Calculated properties

GGA-PBE gives NbZrWN₃ [I4mm] a density of states N(E) averaged over approximately EF ± 0.4 eV of 0.492 states/eV per atom.